Calculated properties

| formula | case | method | remark | r(Sc···N) of the scissile bond in the transition structure [Å] | length of the forming N-H bond in the transition state [Å] | modulus of the imaginary harmonic frequency of the transition structure on a rigid slab [cm-1] | Q$_{ads}$^TS (Bader, net) [e] | ZPE correction to E$_{a}$,fwd [eV] |
|---|---|---|---|---|---|---|---|---|
| reaction Sc(Me-amd)3* + H* → Sc(Me-amd)2* + HMe-amd* on Al/Sc-terminated Al3Sc(111) | HMe-amd: N,N'-dimethylacetamidine, Me-amd: N,N'-dimethylacetamidinate | rev-vdW-DF2 | the saddle is only one stage's, and another may be higher; DFT didn't follow the whole path | 2.49 | 1.25 | 782 | -0.49 | -0.04 |